Calculated properties

Compound & Case & Functional & Remark & Energy gained on bringing a Zr vacancy from far away to a neighbouring site [eV] & ΔE‡ for the hop into a neighboring Zr vacancy [eV] \\
\hline
In on Zr's site in amorphous Ru50Zr50 & mean over sites & DFT-r2SCAN & not checked against measurements; a learned potential made the glass; only 1 site gave a value; sites were chosen for an easy hop of the host's atom & 0.12 & 0.31 \\